Computed values

LiScAlNbO6 (space group Pm)
functional: DFT (r2SCAN)
remark: doubtful: it includes the strain energy of another functional's geometry
formation energy: -3.05 eV/atom

ZrPbO3 (space group P4mm), at the lattice parameters of PbTiO3
functional: DFT (LDA)
computed band gap: 2.08 eV

AlYO3 (space group P3m1)
functional: DFT-PBEsol
mean electron effective mass: 0.38 m_e

cubic perovskite CsCaF3 (space group Pm-3m), +1.12% shear strain between [110] and [001]
functional: PBE0@PBE
computed band gap: 10.16 eV

SnZn2GeO6 (space group C2/m), -2% strain applied along the [001] axis
functional: DFT-PBEsol
mean electron effective mass: 0.22 m_e

β-Sn3N4 (space group P63/m), +2% biaxial strain in the (11-20) plane
functional: DFT (LDA)
energy relative to the unstrained cell: 7.828 meV/atom
mean in-plane stress, positive in tension: 3.860 GPa

AlCuAgPt (space group Pmmm), (001)-plane biaxial strain: +2%, cell clamped out of plane
functional: SCAN
density of states within about 0.2 eV of the Fermi level: 0.351 states/eV per atom
mean Fermi velocity: 7.398 10⁵ m/s

Mg4Cd3S4Se3 (space group R3m)
functional: LAK
remark: doubtful: the differences between the cells may be largely numerical noise or rounding
mean electron effective mass: 0.24 m_e

Ni (space group Fm-3m)
functional: revPBE
net magnetic moment: 0.66 μB/atom
experiment: saturation moment per atom 0.6 μB (bulk value)

HfZrSi2O8 (space group Cm)
functional: SevenNet-l3i5 (machine-learned potential)
formation energy: -2.92 eV/atom

SnZnAs2 (space group P-4m2)
functional: PBE0
computed band gap: 0.97 eV
experiment: SnZnAs2 (I-42d): band gap 0.7 eV

ZnSe
functional: DFT-PBEsol
shear modulus (Hill average): 28.78 GPa
Young's modulus (Hill average): 75.25 GPa
elastic constant C11: 88.93 GPa
elastic constant C12: 53.04 GPa
elastic constant C44: 39.51 GPa
experiment: shear modulus 29.1 GPa, Young's modulus 70.3 GPa (polycrystal, CVD), C11 81 GPa (cubic ZnS structure), C12 48.8 GPa (cubic, 293 K), C44 44.1 GPa (cubic ZnS structure)

Mn2P2O7 (space group P21/c)
functional: DFT (LDA)
remark: not the ground state
mean electron effective mass: 2.92 m_e

WMoO6 (space group P4/mmm), at 5 GPa
functional: DFT-PBEsol
lattice constant a: 3.767 Å
lattice constant c: 7.534 Å
density: 5.835 g/cm³
mean distance to the nearest neighbour: 1.882 Å
shortest distance from Mo to its first shell of neighbours: 1.879 Å
longest distance from Mo to its first shell of neighbours: 1.884 Å

Al4WTa (space group Cmmm)
functional: DFT-PBEsol
density of states within about 0.2 eV of the Fermi level: 0.818 states/eV per atom

NiCoGe4 (space group R-3m), +0.5% strain applied along the [0001] axis
functional: DFT (LDA)
volume: 14.4 Å³/atom

BiIn3Ag3Sb (space group Pmm2)
functional: DFT-PBE
remark: doubtful: the k-mesh, or the interpolation on it, may be too coarse
density of states within about 0.2 eV of the Fermi level: 0.374 states/eV per atom

ZnCa5O6 (space group P-6m2)
functional: rigid-ion Morse (force field)
volume: 16.0 Å³/atom

CuNiCo2 (space group Cm)
functional: BLYP
net magnetic moment: 0.92 μB/atom

W2N (space group I41/amd)
functional: PET-MAD-S 1.6 (machine-learned potential)
volume: 12.1 Å³/atom

In3PAs2 (space group P63mc)
functional: GFN1-xTB (tight binding)
volume: 27.5 Å³/atom

AlB3N4 (space group P-4m2), -1.5% (110) biaxial strain
functional: DFT (r2SCAN)
hole mass (harmonic mean over directions): 0.806 m_e
energy relative to the unstrained cell: 7.135 meV/atom
mean in-plane stress, positive in tension: -10.82 GPa

willemite-II Si3N4, -0.5% (111) biaxial strain
functional: DFT-PBE
computed smallest direct gap: 4.210 eV
experiment: unstrained Si3N4 (c (cubic), Fd-3m): band gap 4.8 eV

TaScO4 (space group Pnc2)
functional: DFT-PBEsol
lowest optical phonon at the zone centre (negative if imaginary): 132.9 cm⁻¹

BaSrRu2O6 (space group Imm2)
functional: WC
remark: doubtful: it includes the strain energy of another functional's geometry
formation energy: -1.84 eV/atom

1T-MnTe2
functional: hybrid DFT (HSE06)
computed band gap: 0.00 eV

In3P2Sb (space group F222)
functional: vdW-DF-cx
volume: 29.1 Å³/atom

AgNi5Sn2 (space group Pm)
functional: DFT (LDA)
density: 10.25 g/cm³
mean distance to the nearest neighbour: 2.555 Å
lattice constant a: 4.599 Å
lattice constant b: 4.250 Å
lattice constant c: 5.294 Å
β of the conventional cell: 90.01 °

Al4TeSe2S (space group P3m1)
functional: DFT (LDA)
computed smallest direct gap: 1.266 eV

ordered Hg0.5Zn0.5O (space group Cmmm)
functional: DFT-PBE
volume: 15.9 Å³/atom

GeSi2O6 (space group C222)
functional: DFT-PBEsol
lattice constant a: 5.140 Å
lattice constant b: 9.043 Å
lattice constant c: 5.664 Å
density: 2.836 g/cm³
mean distance to the nearest neighbour: 1.629 Å

PtHfS4 (space group P2/m)
functional: PBE+D3(BJ)
computed band gap: 0.64 eV